monoclinic Sr$_2$LaTaO$_6$ [P2$_1$/c, #14], Ca-on-La substitution, 1 in every 4 substituted
functional: r²SCAN
calculated largest E$_g$ near the Fermi energy: 4.345 eV
calculated E$_{gap}$ (HOMO-LUMO): 0.000 eV

rhombohedral GeSb$_2$Te$_4$ [R3m, #160], Fe-on-Sb substitution (site 2 of 2), 1 in every 8 substituted
functional: sX-LDA
calculated largest E$_g$ near the Fermi energy: 0.339 eV
calculated E$_{gap}$ (HOMO-LUMO): 0.339 eV
net magnetic moment of the simulation cell (spin only): 4.999 μ_B
maximum atom-resolved spin moment: 4.302 μ_B

monoclinic PbBiO$_2$F [P2$_1$/m, #11], In-on-Pb substitution, 1 in every 6 substituted
functional: PBE0
remark: doubtful
calculated largest E$_g$ near the Fermi energy: 1.921 eV

orthorhombic CsYZnTe$_3$ [Cmcm, #63], Ni-on-Zn substitution, 1 in every 6 substituted
functional: LDA
calculated largest E$_g$ near the Fermi energy: 0.979 eV
calculated E$_{gap}$ (HOMO-LUMO): 0.000 eV

Na2CdSTe [P3m1]
functional: M08-SO
calculated largest E$_g$ near the Fermi energy: 3.730 eV
calculated E$_{gap}$ (HOMO-LUMO): 3.730 eV

monoclinic SrBeF$_4$ [P2$_1$/c, #14]
functional: r2SCAN+D3(BJ)
calculated largest E$_g$ near the Fermi energy: 8.686 eV
calculated E$_{gap}$ (HOMO-LUMO): 8.686 eV

Cs3MnCl5 [I4/mcm], neutral Cl vacancy (next to 6 Cs), 36-atom cell
functional: r2SCAN+rVV10
calculated largest E$_g$ near the Fermi energy: 3.699 eV
calculated E$_{gap}$ (HOMO-LUMO): 0.098 eV

triclinic Cu$_4$Zn$_2$Sn$_2$TeS$_5$Se$_2$ [P1, #1], closely spaced dopants
functional: HSE06
calculated largest E$_g$ near the Fermi energy: 1.032 eV
calculated E$_{gap}$ (HOMO-LUMO): 1.032 eV
E$_{int}$ of the pair (< 0 for attraction): 0.056 eV

RbK4CuO2Se [P4/mmm], Ba substituting for Rb, 1 in 4
functional: DD-r2SCANH
remark: doubtful
calculated largest E$_g$ near the Fermi energy: 2.554 eV
net magnetic moment of the simulation cell (spin only): 1 μ_B

Cr3AgO8 [P-1], neutral Cr vacancy (4-fold site), 36-atom cell
functional: HSE12
remark: doubtful
calculated largest E$_g$ near the Fermi energy: 1.650 eV
calculated E$_{gap}$ (HOMO-LUMO): 1.650 eV
net magnetic moment of the simulation cell (spin only): 3 μ_B
maximum atom-resolved spin moment: 1.859 μ_B

trigonal Be$_3$HgZn$_2$Te$_6$ [P3m1, #156], neutral Te vacancy defect (next to 3 Be and 1 Zn), 36 atoms/cell
functional: HSE06
calculated largest E$_g$ near the Fermi energy: 1.182 eV
calculated E$_{gap}$ (HOMO-LUMO): 1.182 eV

RaAs2O6 [P-31m], neutral O vacancy, 27-atom cell
functional: HISS
calculated largest E$_g$ near the Fermi energy: 3.054 eV
calculated E$_{gap}$ (HOMO-LUMO): 3.054 eV